Simulation summary

product-complex minimum on the gas-phase potential energy surface for H2O + Si(OCH3)(OSiH3)3 → CH3OH + Si(OH)(OSiH3)3, singlet; second reactant: a molecular model of a methoxy group; surface modeled: silica by PBE0-D3(BJ)//ωB97X-D3(BJ) (remark: not checked against measurements) -> relative enthalpy ΔH at 298 K (isolated reactants taken as zero) -22.7 kJ mol⁻¹
rutile TiO2 supercell (8 formula units) with 3 Hf substituting for Ti, one quasi-random cell, stress-free, space group Imm2, the ideal rutile cell's axes a ≤ b by PBEsol on r2SCAN+rVV10 geometries (remark: not checked against measurements) -> site-averaged aa component of the Ti Born effective charge tensor 5.65 e, avg. Ti Born effective charge (BEC, bb component) 5.65 e, average c-axis Born charge of titanium 7.04 e, site-averaged aa component of the Hf Born effective charge tensor 5.70 e, avg. Hf Born effective charge (BEC, bb component) 5.70 e, average c-axis Born charge of hafnium 6.76 e
gas-phase ion-pair formation e⁻ + ZrMe(OMe) → ZrMe⁺ + OCH3⁻ + e⁻ by B2GP-PLYP-D3(BJ)//ωB97X-D3(BJ) (remark: not checked against measurements; a ground state's spin is unsure) -> thermochemical threshold at 0 K 9.68 eV
Al(acac)Cl* + Cl* formation from Al(acac)Cl2* at the Al/Ni-terminated (110) facet of NiAl, acac: acetylacetonate by optB88-vdW//rev-vdW-DF2 (remark: this method puts whole depositions too far uphill) -> ΔE of reaction with adsorbates at infinite separation -0.07 eV
amorphous HfO2 with 6.7 OH per nm², reaction OH* + PhCOOH → C7H5O2* + H2O (PhCOOH = benzoic acid), 1.19 nm² cell, gas at 10 Pa by transition-state theory on r2SCAN+rVV10 (remark: this method missed its lab check on sticking probabilities; no saddle was found; one patch of a glass that a learned potential made; other bonds change too; the product can fall back, so it assumes a further step that takes 1 s; with estimated vibrations) -> log10 of the net rate per site in s⁻¹ at 150 °C, for this reaction in the absence of competing ones -0.6, log10 of the net rate per site in s⁻¹ at 250 °C, for this reaction in the absence of competing ones -0.4, log10 of the net rate per site in s⁻¹ at 350 °C, for this reaction in the absence of competing ones 0.8, log10 of the net rate per site in s⁻¹ at 450 °C, for this reaction in the absence of competing ones 1.0
Sc-doped polar orthorhombic HfO2 (Pca2₁) with Sc on 12.5% of cation sites and charge-compensating vacancies on 3.12% of O sites, (001) film at -2% biaxial strain, one quasi-random Hf28Sc4O62 cell, single domain, axis 1 the long one and 3 along the polarization as counted from fluorite by r²SCAN (remark: not checked against measurements) -> stiffness matrix element C11 426 GPa, stiffness matrix element C22 415 GPa, stiffness matrix element C33 428 GPa, stiffness matrix element C23 152 GPa, stiffness matrix element C13 133 GPa, stiffness matrix element C12 189 GPa
amorphous In-Ga-Zn-O (In:Ga:Zn = 1:1:4), In atom (bonded to 5 O; 3.70 Å from the defect) at an O vacancy holding two H (charge 0; as two H on metals; the missing O was bonded to 4 Zn; nearest metals Zn at 1.9 Å, Zn at 2.0 Å, Zn at 2.1 Å, Zn at 2.1 Å and Zn at 3.7 Å) by HSE06 on r2SCAN geometries (remark: such values missed their lab check, which had only other elements; a learned potential made the glass; includes a lasting rearrangement of the glass; the sign means little, as η is near 1) -> ¹¹⁵In NQCC (C_Q) 162 MHz
amorphous Si3N4 with 4.3 NH2 and 4.3 NH per nm², reaction [C2H4S2]H* + MoCl5 → [C2H4S2]MoCl4* + HCl at a full inhibitor layer of 1,2-ethanedithiol (bound by ethanedithiol + NH2* → C2H5S2* + NH3; 3.4 per nm²), less one molecule per cell,, 1.16 nm² cell by rev-vdW-DF2//r2SCAN+rVV10 (remark: not checked against measurements; its edge-sharing tetrahedra may be unusually reactive; one patch of a glass that a learned potential made; the reference layer relaxed to a lower form; the slab has a lower form) -> E_TS relative to the separated reactants -0.53 eV, E_a from the adsorbed state 0.67 eV, reaction energy from the separated reactants to the adsorbed products -0.99 eV, overall reaction energy, separated reactants to separated products -0.77 eV
gaseous ReF3, name: rhenium trifluoride by r2SCAN-D4//ωB97X-D3(BJ) (remark: not checked against measurements) -> vertical ionization potential 8.86 eV, first adiabatic ionization energy 8.77 eV, VEA 0.75 eV, adiabatic electron affinity 1.75 eV, vertical photodetachment energy of the anion 2.11 eV
single Mg atom on suspended single-layer GaS with one V_S in the top face, at the transition state for passing through by r2SCAN+rVV10 -> out-of-plane position relative to the sheet centre plane 0.45 Å, net Bader charge of Mg 1.62 e, Hirshfeld moment on Mg 0.00 Bohr magnetons, total magnetisation 0 Bohr magnetons, shortest Mg–S distance d_min 2.31 Å, shortest Mg–Ga distance d_min 2.59 Å
graphene-supported single Mn adatom by r2SCAN+rVV10 (remark: this method missed its lab check on metal adatoms) -> adsorption energy referenced to the isolated gas-phase atom (negative if bound) -0.407 eV
Si dangling bond with two C back-bonds and one N back-bond near the nitridated SiO$_2$/4H-SiC(11-20) interface, 0.6 Å into the 4H-SiC from interface 2, total charge +1, reaction: Si-H + H in a bond of the channel → bare Si + H2 by HSE06 (remark: one path at one site in one model; the bonds that change differ from those named; this method missed its lab check) -> E_TS − E_IS 0.95 eV, activation energy of the reverse reaction 1.05 eV, E_FS − E_IS -0.10 eV
α-Ga2O3 (R-3c), Pb on Ga's site by r2SCAN with HSE06 band edges (remark: this method missed its lab check) -> maximum stable charge state 1 e, lowest charge state that is stable -1 e
gaseous GeMe3Et, name: ethyltrimethylgermane by ωB97X-D3(BJ) -> q_Hirshfeld(Ge) 0.40 e, Hirshfeld partial charge on each Me ligand -0.10 e, Hirshfeld charge on the ethyl group -0.09 e
TiN (Fm-3m), H at a vacancy trap on the Ti sublattice, H next to 1 N by r²SCAN -> H vibrational energy ħω (lowest of three modes, frozen host lattice) 89 meV, intermediate ħω of the three localized H modes in a rigid host lattice 89 meV, energy of the highest of the three local vibrational modes of H in a frozen host lattice 398 meV
gas-phase abstraction pathway from SiH4 + Br to SiH3 + HBr by collision-limit rate theory on CCSD(T)//ωB97X-D3(BJ) (remark: this method's rates of abstraction were about tenfold off measurements; no saddle was found, and the real rate may be far lower) -> common logarithm of an upper bound on the second-order rate coefficient in cm³ molecule⁻¹ s⁻¹ at 100 °C in the infinite-pressure limit -10.1, common logarithm of an upper bound on the second-order rate coefficient in cm³ molecule⁻¹ s⁻¹ at 200 °C in the infinite-pressure limit -9.6, common logarithm of an upper bound on the second-order rate coefficient in cm³ molecule⁻¹ s⁻¹ at 300 °C in the infinite-pressure limit -9.4, common logarithm of an upper bound on the second-order rate coefficient in cm³ molecule⁻¹ s⁻¹ at 400 °C in the infinite-pressure limit -9.3